Relaxed structures from a DFT study of an O vacancy near the interface of Al2O3 on cation-terminated In0.5Ga0.5As(001)

They can include metastable forms and reference structures, such as a clean host or a free molecule. Learned potentials proposed many of the starting structures, and made any amorphous part.

A reaction's end (Al58As48Ga28H4In28O97), relaxed in r2SCAN:
263
Lattice="11.849 0 0 0 11.7451 0 0.4268 0.5867 31.418" pbc="T T T"
In 0.474 0.12 0.054
Ga 9.116 3.121 0.131
In 6.53 5.629 0.055
O 7.87 10.581 0.135
Ga 2.67 3.315 0.236
In 11.448 6.6 0.261
In 6.139 0.065 0.459
Ga 8.986 9.272 0.847
Ga 2.918 9.179 0.866
As 4.393 4.733 1.531
As 7.663 1.801 1.675
As 10.283 4.713 1.669
As 1.698 1.67 1.823
As 1.561 7.467 1.829
As 7.555 7.468 1.762
As 10.562 10.778 1.879
As 4.44 10.63 2.017
In 0.074 3.22 3.131
In 5.942 3.267 3.092
Ga 9.042 0.359 3.234
Ga 3.121 6.086 3.197
Ga 8.909 6.074 3.255
In 6.021 8.966 3.295
In 0.098 9.116 3.316
Ga 3.024 0.352 3.398
As 1.712 4.638 4.644
As 7.659 10.54 4.636
As 4.48 1.798 4.728
As 10.332 1.838 4.719
As 7.544 4.63 4.702
As 4.355 7.593 4.739
As 10.321 7.574 4.684
As 1.704 10.548 4.795
In 6.059 0.247 6.143
In 0.119 6.129 6.128
Ga 8.982 9.075 6.142
In 11.912 0.312 6.172
Ga 3.062 3.221 6.168
Ga 8.947 3.228 6.191
In 5.999 6.139 6.179
Ga 3.049 9.084 6.233
As 1.694 1.758 7.636
As 10.347 4.686 7.624
As 7.606 7.631 7.626
As 10.33 10.547 7.621
As 4.443 10.558 7.645
As 7.615 1.729 7.651
As 4.408 4.676 7.652
As 1.675 7.602 7.652
Ga 3.059 0.282 9.093
Ga 8.984 0.261 9.107
In 6.016 3.21 9.113
In 11.933 3.212 9.112
Ga 3.05 6.141 9.103
Ga 8.99 6.163 9.077
In 6.014 9.082 9.126
In 11.915 9.081 9.103
As 1.67 10.562 10.547
As 4.416 1.745 10.575
As 10.352 1.722 10.582
As 1.669 4.71 10.571
As 7.63 4.705 10.554
As 4.425 7.579 10.578
As 10.345 7.592 10.584
As 7.624 10.544 10.583
In 6.058 0.311 12.039
Ga 3.039 3.238 11.999
Ga 8.999 3.24 12.012
Ga 8.968 9.047 12.036
Ga 3.012 9.052 11.971
In 11.945 0.259 12.079
In 6.055 6.15 12.079
In 11.945 6.152 12.098
As 4.404 10.511 13.361
As 1.665 1.829 13.484
As 7.642 1.826 13.495
As 4.419 4.665 13.49
As 10.322 10.49 13.502
As 10.365 4.647 13.556
As 7.659 7.595 13.583
As 1.673 7.661 13.555
Ga 3.082 0.281 14.745
Ga 9.004 0.304 14.891
Ga 3.063 6.139 14.935
In 5.995 9.146 14.904
In 5.98 3.209 15.011
In 11.942 3.222 15.112
Ga 9.025 6.076 15.072
In 11.814 9.004 15.078
As 1.62 10.717 16.209
As 4.509 1.481 16.325
As 7.472 10.778 16.303
As 4.503 7.575 16.389
As 10.39 1.581 16.499
As 7.651 4.554 16.533
As 1.783 4.722 16.485
As 10.391 7.443 16.691
Ga 2.905 9.071 17.415
Ga 8.771 9.127 17.494
Ga 3.094 2.928 17.621
In 6.424 6.457 17.804
In 0.458 0.497 18.033
Ga 8.896 2.827 17.992
O 1.538 8.01 18.154
In 6.089 0.406 18.274
In 0.519 6.193 18.312
O 7.38 8.187 18.373
O 1.649 2.147 18.583
O 7.879 1.487 18.898
O 4.361 3.35 18.938
H 9.671 3.715 19.001
O 2.811 10.035 19.093
O 8.768 10.172 19.124
O 3.4 6.034 19.526
O 4.331 0.712 19.579
Al 1.364 8.976 19.601
Al 7.23 9.315 19.747
O 5.735 10.266 19.664
O 0.771 4.65 19.781
Al 4.615 4.854 19.789
O 6.098 5.855 19.801
O 11.504 9.345 19.819
O 11.707 11.766 19.961
Al 1.2 2.979 20.071
Al 10.22 10.67 20.114
Al 4.049 10.801 20.139
O 11.861 6.998 20.482
Al 4.406 2.251 20.562
Al 8.054 1.462 20.716
O 11.516 2.506 20.795
O 6.306 2.176 20.863
Al 3.156 6.833 21.011
O 2.318 8.338 20.956
O 9.625 0.511 21.104
O 2.648 2.951 21.093
O 7.242 8.226 21.177
Al 0.509 5.543 21.267
Al 11.043 8.38 21.334
O 8.605 3.084 21.43
O 4.818 4.024 21.369
Al 6.257 6.718 21.39
O 9.626 9.627 21.446
Al 11.463 0.86 21.637
O 3.227 10.633 21.805
Al 10.335 3.289 21.889
Al 6.728 3.667 21.87
O 7.388 11.897 21.88
O 2.18 5.684 22.014
O 4.607 6.939 22.009
O 4.344 1.195 22.15
O 10.987 4.915 22.212
O 7.037 5.405 22.316
O 1.288 0.933 22.384
O 9.942 7.444 22.437
Al 3.12 4.089 22.452
Al 8.522 8.582 22.483
O 0.382 9.087 22.508
Al 2.197 9.267 22.476
Al 6.026 1.055 22.573
Al 9.021 11.448 22.773
Al 2.913 12.126 22.814
O 10.898 11.458 23.054
O 11.03 2.308 23.217
O 6.55 2.659 23.322
Al 10.247 6.039 23.471
O 1.623 3.761 23.592
O 2.907 8.116 23.648
H 8.775 3.224 23.749
O 4.21 4.761 23.7
O 8.557 9.957 23.684
Al 1.079 2.071 23.782
H 8.948 3.981 23.814
Al 3.804 6.559 23.815
O 7.581 7.687 23.783
Al 11.839 10.228 23.823
Al 7.711 5.946 23.907
O 8.846 1.103 23.954
O 1.817 10.348 24.086
O 2.839 1.33 24.34
O 6.187 12.166 24.348
O 11.755 6.371 24.415
Al 7.338 1.741 24.587
Al 1.178 5.111 24.714
O 5.206 6.771 24.84
Al 10.336 1.628 24.864
O 7.032 4.845 25.137
Al 8.151 8.919 25.091
Al 2.417 8.992 25.114
O 12.111 1.466 25.221
Al 5.187 4.801 25.209
O 2.624 5.934 25.247
O 11.03 9.531 25.225
O 6.345 9.513 25.401
O 9.438 7.542 25.557
Al 11.415 7.752 25.689
O 10.223 3.356 25.781
Al 6.081 11.203 25.84
Al 3.756 1.523 25.856
O 4.739 3.084 25.921
Al 8.529 4.03 25.852
Al 5.387 8.136 25.939
O 7.781 2.452 26.098
O 1.251 8.306 26.215
O 1.033 4.297 26.291
O 3.73 8.782 26.253
O 9.769 12.228 26.275
O 4.593 11.833 26.515
O 8.598 9.684 26.688
Al 10.294 10.483 26.683
Al 0.776 1.046 26.823
O 4.594 5.369 26.915
Al 2.651 5.106 26.982
O 11.139 6.555 27.039
O 12.128 11.169 27.042
O 2.428 1.515 27.086
Al 11.436 3.656 27.086
Al 9.373 6.636 27.065
O 6.587 7.464 27.118
O 6.961 11.991 27.213
O 8.744 5.016 27.312
Al 8.464 1.224 27.381
Al 2.61 8.092 27.61
Al 4.895 3.666 27.698
O 11.565 2.056 27.854
O 1.937 6.439 27.967
Al 7.64 8.829 28.038
O 3.134 3.81 28.166
Al 5.616 6.324 28.165
O 10.831 9.451 28.201
Al 5.426 12.1 28.343
O 4.934 2.091 28.436
Al 12.125 6.198 28.43
O 4.176 7.554 28.427
O 8.803 2.643 28.528
O 6.295 4.6 28.494
O 8.877 7.452 28.479
O 6.066 9.699 28.462
Al 12.227 10.412 28.603
Al 3.102 1.964 28.728
O 11.758 4.488 28.68
O 1.967 9.519 28.699
Al 8.024 4.193 28.782
O 9.247 12.033 28.831
O 3.72 11.901 29.126
Al 10.577 1.396 29.22
Al 10.007 8.471 29.456
Al 5.201 8.557 29.452
O 8.451 9.494 29.52
O 11.459 7.184 29.665
O 11.77 11.767 29.708
O 6.185 7.101 29.782
Al 3.035 10.478 29.763
Al 8.071 11.146 29.793
O 6.524 12.034 29.831
O 1.739 2.138 29.894
Al 0.649 3.535 30.014
O 8.336 4.728 30.478
O 10.905 2.667 30.564
O 4.186 9.386 30.595
H 4.135 3.271 30.672
O 1.495 4.652 31.063
O 10.468 8.802 31.178
O 2.152 10.79 31.251

A reaction's end (Al58As48Ga28H4In28O97), relaxed in r2SCAN:
263
Lattice="11.849 0 0 0 11.7451 0 0.4268 0.5867 31.418" pbc="T T T"
In 0.491 0.097 0.053
Ga 9.118 3.135 0.089
Ga 2.696 3.306 0.249
O 7.891 10.558 0.154
In 11.447 6.59 0.271
In 6.155 0.033 0.484
Ga 2.935 9.129 0.846
Ga 9 9.25 0.867
As 4.412 4.74 1.518
As 7.674 1.804 1.65
As 10.276 4.701 1.663
As 7.547 7.444 1.74
As 1.708 1.653 1.823
As 1.564 7.449 1.835
As 10.577 10.766 1.885
As 4.435 10.598 2.009
In 0.075 3.207 3.117
In 5.951 3.261 3.075
Ga 9.049 0.358 3.22
Ga 3.131 6.074 3.196
Ga 8.902 6.062 3.243
In 6.025 8.945 3.286
In 0.108 9.106 3.322
Ga 3.027 0.331 3.395
As 1.712 4.627 4.635
As 7.659 10.535 4.621
As 4.484 1.789 4.713
As 10.333 1.834 4.714
As 7.543 4.621 4.698
As 4.358 7.585 4.74
As 10.316 7.564 4.675
As 1.707 10.54 4.801
In 6.061 0.241 6.132
In 0.118 6.121 6.118
Ga 8.981 9.072 6.131
In 11.91 0.308 6.168
Ga 3.063 3.211 6.157
Ga 8.946 3.223 6.187
In 6 6.13 6.177
Ga 3.053 9.078 6.235
As 7.612 1.726 7.646
As 1.691 1.756 7.632
As 4.403 4.67 7.646
As 10.344 4.685 7.62
As 1.671 7.598 7.647
As 7.604 7.63 7.619
As 10.325 10.546 7.615
As 4.443 10.559 7.643
Ga 3.056 0.282 9.089
Ga 8.98 0.262 9.103
In 6.012 3.207 9.108
In 11.93 3.212 9.108
Ga 3.046 6.139 9.098
Ga 8.986 6.165 9.072
In 6.013 9.081 9.122
In 11.911 9.081 9.095
As 7.622 4.709 10.549
As 1.662 10.565 10.543
As 4.406 1.749 10.572
As 10.344 1.726 10.58
As 1.663 4.713 10.568
As 4.418 7.581 10.574
As 10.339 7.597 10.58
As 7.617 10.547 10.58
In 6.049 0.316 12.033
Ga 3.03 3.243 11.999
Ga 8.989 3.246 12.009
Ga 3.004 9.056 11.967
Ga 8.963 9.054 12.032
In 11.939 0.266 12.077
In 6.047 6.154 12.077
In 11.94 6.159 12.092
As 4.389 10.524 13.357
As 1.652 1.841 13.488
As 7.626 1.835 13.492
As 4.409 4.671 13.492
As 10.356 4.658 13.55
As 10.315 10.5 13.501
As 7.652 7.603 13.578
As 1.665 7.667 13.555
Ga 3.072 0.296 14.748
Ga 8.988 0.313 14.884
Ga 3.049 6.141 14.937
In 5.984 9.158 14.89
In 5.965 3.213 15.017
In 11.926 3.239 15.114
Ga 9.023 6.09 15.068
In 11.806 9.013 15.076
As 1.607 10.732 16.21
As 4.487 1.496 16.342
As 7.453 10.792 16.296
As 4.497 7.585 16.379
As 10.357 1.605 16.498
As 7.65 4.563 16.526
As 1.764 4.737 16.499
As 10.386 7.456 16.691
Ga 2.909 9.087 17.403
Ga 8.762 9.142 17.478
Ga 3.062 2.937 17.643
In 6.426 6.47 17.779
In 0.425 0.526 18.012
Ga 8.873 2.845 18.014
O 1.531 8.043 18.149
In 6.089 0.428 18.279
In 0.522 6.217 18.338
O 7.388 8.19 18.384
O 1.611 2.164 18.606
O 7.84 1.533 18.937
O 4.332 3.368 18.953
H 9.643 3.725 19.032
O 2.839 10.058 19.084
O 8.759 10.212 19.091
O 3.351 6.06 19.524
O 4.351 0.741 19.604
Al 1.378 9.036 19.58
Al 7.243 9.339 19.741
O 5.749 10.29 19.665
O 0.735 4.66 19.805
Al 4.566 4.878 19.786
O 6.069 5.857 19.775
O 11.53 9.394 19.829
O 11.653 11.827 19.942
Al 1.157 2.989 20.102
Al 10.196 10.699 20.109
Al 4.065 10.826 20.145
O 11.796 6.991 20.475
Al 4.401 2.282 20.587
Al 7.997 1.541 20.765
O 6.282 2.304 20.896
O 11.464 2.56 20.857
O 2.272 8.352 20.946
Al 3.106 6.847 21.018
O 9.568 0.538 21.11
O 2.619 2.965 21.104
O 7.21 8.252 21.182
Al 0.455 5.552 21.287
Al 6.2 6.765 21.314
Al 11.028 8.393 21.314
O 4.742 4.102 21.394
O 9.597 9.577 21.37
O 8.562 3.153 21.543
Al 11.435 0.887 21.627
O 3.209 10.643 21.79
Al 6.699 3.766 21.941
O 7.339 12.01 21.947
Al 10.294 3.329 22.004
O 2.136 5.7 22.029
O 4.57 6.976 21.985
O 4.324 1.215 22.174
O 10.95 4.964 22.294
O 1.269 0.966 22.378
Al 3.102 4.123 22.442
O 6.907 5.539 22.407
O 9.923 7.452 22.453
Al 8.52 8.594 22.469
O 0.353 9.078 22.517
Al 2.167 9.279 22.463
Al 5.982 1.134 22.699
Al 8.995 11.526 22.798
Al 2.884 12.126 22.807
O 10.892 11.459 22.982
O 11.043 2.351 23.285
O 6.379 2.79 23.386
Al 10.303 6.153 23.536
O 1.659 3.767 23.629
O 2.875 8.14 23.646
O 8.594 9.988 23.644
O 4.214 4.802 23.744
Al 1.066 2.08 23.8
O 7.669 7.738 23.836
Al 11.816 10.255 23.801
Al 3.778 6.599 23.885
O 8.893 1.097 24.002
Al 6.828 6.267 24.072
O 1.799 10.382 24.052
H 8.536 3.386 24.152
H 9.157 5.34 24.313
O 6.281 0.596 24.427
O 2.828 1.275 24.362
O 11.814 6.414 24.438
Al 7.485 1.998 24.55
Al 1.207 5.133 24.738
O 5.292 7.045 24.682
Al 10.345 1.698 24.922
Al 8.229 8.984 25.085
Al 2.41 9.053 25.096
O 12.128 1.445 25.244
Al 5.144 4.39 25.188
O 6.863 4.899 25.168
O 11.052 9.582 25.233
O 2.639 5.996 25.263
O 6.423 9.626 25.397
O 9.544 7.551 25.501
Al 8.551 4.04 25.667
Al 11.451 7.797 25.713
O 10.287 3.364 25.83
Al 3.723 1.375 25.886
Al 6.184 11.317 25.851
O 4.705 2.89 25.978
Al 5.414 8.311 25.967
O 7.747 2.501 26.224
O 1.276 8.343 26.216
O 3.731 8.854 26.22
O 9.794 0.519 26.328
O 1.089 4.308 26.311
O 4.634 11.761 26.546
O 8.655 9.686 26.692
Al 10.331 10.521 26.711
O 4.618 5.271 26.787
Al 0.776 1.04 26.854
Al 2.687 5.103 27.004
Al 9.414 6.631 27.011
O 11.182 6.568 27.044
O 6.633 7.465 27.012
O 2.439 1.459 27.132
Al 11.481 3.661 27.112
O 12.144 11.162 27.07
O 8.741 5.027 27.186
O 6.995 11.992 27.298
Al 8.475 1.262 27.407
Al 2.618 8.098 27.569
Al 4.919 3.608 27.732
O 11.619 2.071 27.894
Al 5.67 6.282 28.026
O 1.963 6.447 27.97
Al 7.671 8.819 28.016
O 3.173 3.802 28.186
O 10.849 9.453 28.22
O 4.226 7.509 28.288
O 6.331 4.572 28.422
Al 12.152 6.204 28.442
O 8.904 7.444 28.43
O 6.064 9.636 28.401
Al 5.446 12.058 28.377
O 4.957 2.056 28.507
O 8.939 2.661 28.573
Al 0.389 10.415 28.636
Al 8.085 4.199 28.682
O 11.797 4.497 28.699
O 1.979 9.497 28.69
Al 3.125 1.928 28.765
O 9.25 12.042 28.869
O 3.737 11.862 29.143
Al 10.552 1.451 29.226
Al 5.205 8.491 29.391
Al 10.017 8.455 29.452
O 8.449 9.47 29.515
O 6.201 7.044 29.688
O 11.468 7.179 29.673
O 11.774 11.78 29.72
Al 3.051 10.433 29.759
Al 8.095 11.127 29.812
O 1.774 2.133 29.926
O 6.516 11.953 29.872
Al 0.679 3.53 30.032
O 8.361 4.74 30.405
O 10.937 2.682 30.59
O 4.186 9.299 30.555
H 4.168 3.26 30.695
O 1.527 4.652 31.075
O 10.468 8.788 31.179
O 2.166 10.749 31.243
In 6.97 6.194 31.403

A reaction's end (Al58As48Ga28H2In28O97), relaxed in r2SCAN:
261
Lattice="11.849 0 0 0 11.7451 0 0.4268 0.5867 31.418" pbc="T T T"
In 0.464 0.127 0.048
In 6.529 5.635 0.048
Ga 9.116 3.132 0.131
O 7.876 10.595 0.127
Ga 2.667 3.319 0.233
In 11.445 6.612 0.265
In 6.14 0.073 0.453
Ga 8.985 9.284 0.847
Ga 2.915 9.189 0.861
As 4.391 4.74 1.527
As 7.662 1.81 1.673
As 10.282 4.722 1.67
As 1.693 1.675 1.819
As 1.561 7.478 1.829
As 7.553 7.476 1.757
As 10.561 10.787 1.882
As 4.439 10.64 2.01
In 0.073 3.227 3.13
In 5.94 3.275 3.09
Ga 9.039 0.368 3.235
Ga 3.12 6.093 3.194
Ga 8.906 6.083 3.253
In 6.018 8.974 3.291
In 0.097 9.124 3.317
Ga 3.022 0.36 3.394
As 1.71 4.645 4.643
As 7.656 10.547 4.635
As 4.478 1.805 4.726
As 10.331 1.846 4.719
As 7.542 4.638 4.7
As 4.354 7.601 4.736
As 10.319 7.582 4.683
As 1.704 10.557 4.794
In 6.056 0.254 6.142
In 0.117 6.136 6.127
Ga 8.98 9.082 6.142
In 11.911 0.319 6.171
Ga 3.061 3.228 6.167
Ga 8.945 3.236 6.191
In 5.998 6.147 6.178
Ga 3.048 9.091 6.233
As 1.693 1.765 7.636
As 10.346 4.694 7.624
As 7.605 7.637 7.625
As 4.441 10.565 7.645
As 10.329 10.554 7.621
As 7.614 1.736 7.651
As 4.407 4.682 7.651
As 1.674 7.609 7.651
Ga 3.058 0.288 9.093
Ga 8.982 0.268 9.107
In 6.015 3.216 9.113
In 11.931 3.219 9.112
Ga 3.048 6.147 9.103
Ga 8.988 6.17 9.078
In 6.013 9.088 9.127
In 11.914 9.087 9.103
As 1.669 10.567 10.548
As 10.351 1.728 10.583
As 4.414 1.751 10.575
As 1.668 4.715 10.571
As 7.629 4.711 10.555
As 4.424 7.584 10.578
As 10.344 7.599 10.584
As 7.623 10.55 10.583
In 6.056 0.317 12.039
Ga 3.038 3.243 12
Ga 8.998 3.245 12.014
Ga 3.011 9.056 11.972
Ga 8.967 9.053 12.037
In 11.944 0.264 12.08
In 6.054 6.156 12.081
In 11.943 6.157 12.098
As 4.403 10.516 13.363
As 1.664 1.833 13.486
As 7.64 1.83 13.496
As 4.419 4.668 13.492
As 10.322 10.496 13.505
As 10.365 4.652 13.557
As 7.66 7.6 13.584
As 1.673 7.664 13.556
Ga 3.081 0.285 14.749
Ga 9.003 0.309 14.893
Ga 3.062 6.14 14.936
In 5.996 9.153 14.904
In 5.978 3.211 15.014
In 11.942 3.227 15.114
Ga 9.026 6.081 15.074
In 11.814 9.007 15.079
As 1.618 10.72 16.212
As 4.509 1.483 16.331
As 7.474 10.782 16.308
As 4.505 7.578 16.386
As 10.387 1.587 16.503
As 7.652 4.557 16.535
As 1.783 4.725 16.49
As 10.392 7.446 16.693
Ga 2.908 9.073 17.413
Ga 8.773 9.129 17.498
Ga 3.088 2.926 17.626
In 6.424 6.46 17.801
In 0.448 0.496 18.036
Ga 8.895 2.831 18
O 1.542 8.015 18.154
In 6.094 0.408 18.28
In 0.522 6.197 18.317
O 7.382 8.188 18.376
O 1.646 2.138 18.588
O 7.88 1.495 18.914
O 4.357 3.353 18.941
H 9.662 3.72 19.014
O 2.821 10.04 19.093
O 8.769 10.173 19.129
O 3.392 6.039 19.525
O 4.341 0.717 19.589
Al 1.371 8.989 19.597
O 5.74 10.268 19.669
O 0.776 4.64 19.777
Al 4.608 4.859 19.788
O 6.087 5.864 19.796
Al 7.234 9.314 19.751
O 11.513 9.338 19.826
O 11.701 11.762 19.967
Al 1.193 2.97 20.076
Al 10.222 10.653 20.125
Al 4.055 10.804 20.144
O 11.853 6.981 20.477
Al 4.407 2.259 20.567
Al 8.056 1.466 20.733
O 11.504 2.504 20.802
O 6.31 2.189 20.877
Al 3.151 6.839 21.01
O 2.308 8.342 20.957
O 9.618 0.497 21.116
O 2.644 2.947 21.096
O 7.239 8.227 21.181
Al 0.518 5.534 21.261
Al 11.043 8.355 21.338
O 4.811 4.031 21.369
Al 6.248 6.727 21.384
O 9.633 9.583 21.438
O 8.605 3.087 21.478
Al 11.456 0.857 21.64
O 3.225 10.637 21.807
Al 10.333 3.292 21.912
Al 6.745 3.676 21.877
O 7.382 11.91 21.898
O 2.181 5.686 22.013
O 4.602 6.949 22.008
O 4.345 1.207 22.16
O 11.007 4.907 22.211
O 7.033 5.415 22.299
O 1.282 0.931 22.386
Al 3.122 4.092 22.449
O 9.94 7.406 22.455
Al 8.53 8.562 22.484
O 0.373 9.077 22.515
Al 2.189 9.271 22.477
Al 6.026 1.081 22.586
Al 9.006 11.472 22.799
Al 2.912 12.131 22.812
O 10.885 11.46 23.066
O 11.036 2.316 23.226
O 6.56 2.692 23.337
Al 10.253 5.986 23.477
O 1.631 3.758 23.594
O 2.899 8.12 23.648
O 4.207 4.77 23.698
O 8.552 9.953 23.678
Al 1.081 2.071 23.785
Al 3.8 6.567 23.814
O 7.598 7.656 23.786
Al 11.828 10.224 23.825
O 8.847 1.163 23.941
Al 7.699 5.906 23.896
O 1.806 10.349 24.085
O 2.838 1.326 24.343
O 11.748 6.347 24.426
O 6.196 12.192 24.356
Al 7.342 1.773 24.595
Al 1.185 5.103 24.718
O 5.193 6.782 24.845
Al 10.338 1.646 24.859
O 7.006 4.847 25.141
Al 8.149 8.906 25.087
Al 2.412 8.998 25.113
O 12.112 1.47 25.225
Al 5.167 4.809 25.214
O 11.022 9.524 25.227
O 2.624 5.934 25.252
O 6.345 9.518 25.391
O 9.44 7.522 25.549
Al 11.413 7.744 25.685
O 10.23 3.366 25.752
Al 8.548 4.075 25.816
Al 6.085 11.211 25.834
Al 3.752 1.523 25.859
O 4.728 3.089 25.923
Al 5.381 8.147 25.94
O 7.805 2.489 26.094
O 1.248 8.304 26.21
O 1.038 4.295 26.297
O 3.724 8.797 26.252
O 9.762 12.229 26.257
O 4.595 11.835 26.513
O 8.597 9.675 26.682
Al 10.29 10.485 26.682
Al 0.772 1.05 26.826
O 4.589 5.373 26.922
Al 2.649 5.11 26.99
O 11.142 6.562 27.047
O 12.119 11.173 27.041
O 2.426 1.515 27.09
Al 11.432 3.662 27.08
Al 9.378 6.642 27.072
O 6.585 7.472 27.115
O 6.964 12.01 27.2
O 8.758 5.018 27.305
Al 8.47 1.235 27.368
Al 2.605 8.099 27.607
Al 4.895 3.67 27.699
O 11.556 2.063 27.848
O 1.936 6.445 27.973
Al 7.637 8.831 28.036
O 3.135 3.813 28.172
Al 5.617 6.329 28.162
O 10.825 9.456 28.204
Al 5.426 12.102 28.338
O 4.935 2.094 28.435
Al 12.124 6.202 28.438
O 4.176 7.563 28.419
O 8.827 2.644 28.533
O 6.304 4.603 28.485
O 8.873 7.454 28.483
O 6.063 9.71 28.452
Al 12.216 10.422 28.606
Al 3.102 1.967 28.73
O 11.755 4.491 28.678
O 1.959 9.527 28.696
Al 8.034 4.194 28.771
O 9.245 12.031 28.814
O 3.721 11.906 29.124
Al 10.557 1.417 29.214
Al 5.198 8.567 29.444
Al 10.003 8.476 29.459
O 8.444 9.497 29.52
O 11.452 7.186 29.671
O 11.757 11.781 29.705
O 6.181 7.109 29.776
Al 3.029 10.484 29.759
Al 8.073 11.152 29.785
O 6.526 12.039 29.824
O 1.737 2.141 29.893
Al 0.647 3.539 30.012
O 8.338 4.732 30.469
O 10.902 2.676 30.566
O 4.181 9.393 30.589
H 4.136 3.274 30.673
O 1.495 4.658 31.058
O 10.467 8.815 31.178
O 2.146 10.798 31.247
